Computed values

amorphous SiO2 with 4.1 OH per nm², reaction O-H* + MoOF4 → O-MoOF3* + HF at a full inhibitor layer of (dimethylamino)trimethylsilane (bound by SiMe3(NMe2) + H* → SiC3H9* + C2H7N; 2.8 per nm²), 1.45 nm² cell, gas at 10 Pa by transition-state theory on ωB97M-V//r²SCAN+rVV10 (remark: not checked against measurements; an unconfirmed saddle; one patch of a glass that a learned potential made; the slab has a lower form; with estimated vibrations) -> log10 of the net rate per site in s⁻¹ at 250 °C, ignoring competing reactions -10.5, log10 of the net rate per site in s⁻¹ at 400 °C, ignoring competing reactions -8.4, log10 of the net rate per site in s⁻¹ at 550 °C, ignoring competing reactions -7.1
Ta(HN(CH3)2)(N(CH3)2)2N adsorbed on N-terminated ε-TaN(10-11) by optB88-vdW//rev-vdW-DF2 (remark: the same calculation in rev-vdW-DF2 missed its lab check) -> formation energy taking Ta(s), CH₄(g), NH₃(g) and H₂(g) as the reference states -0.13 eV
gas-phase dissociative electron attachment e⁻ + BMe(OtBu) → B(OtBu) + CH3⁻ by B2GP-PLYP-D3(BJ)//ωB97X-D3(BJ) (remark: not checked against measurements) -> Eth (thermochemical, 0 K) 2.38 eV
amorphous Si3N4 with 4.3 NH2 and 4.3 NH per nm², p-toluidine adsorbed, 1.16 nm² cell by r²SCAN+rVV10 (remark: not checked against measurements; one patch of a glass that a learned potential made; the slab has a lower form) -> energy change on adsorption of the intact molecule (negative if bound) -0.91 eV
zinc blende Al0.75Sc0.25N with Si on 6.25% of the cation sites and compensating vacancies on 2.08% of the cation sites, stress-free, one quasi-random Al32Sc12Si3N48 cell by r²SCAN+rVV10 -> average effective coordination number of N 3.7, mean N bond length 1.913 angstrom
CH₃C(C)NC(CH₃)NC(CH₂)CH₂* → CH₃C(N)NC(CH₂)CH₂* + CH₃CC* on Cu(111) by r²SCAN+rVV10//rev-vdW-DF2 (remark: the same calculation in rev-vdW-DF2 missed its lab check) -> forward activation barrier from the adsorbed reactant 0.93 eV
HfO₂ in the monoclinic P21/c structure, Y content 6.25% of cation sites, oxygen-vacancy content 1.56% compensating and 1.56% uncompensated, per oxygen site, 0 GPa, Hf₃₀Y₂O₆₂ quasirandom supercell, single configuration by HSE06 on r²SCAN+rVV10 geometries (remark: not checked against measurements) -> calculated band gap (counting any defect levels) 2.4 eV
lone Al atom on a free-standing graphene membrane with a divacancy, 4 of its perimeter carbon atoms being replaced by O by RPBE on r²SCAN+rVV10 geometries (remark: the same calculation in r2SCAN+rVV10 missed its lab check) -> adsorption energy at the most stable site, relative to the isolated atom (positive = bound) 1.16 eV, transition-state energy for penetration relative to the free atom 0.33 eV, energy of the lowest-energy site referenced to the adatom on the pristine sheet -0.51 eV, energy at the top of the pass-through path measured from the adatom state on the pristine monolayer 0.98 eV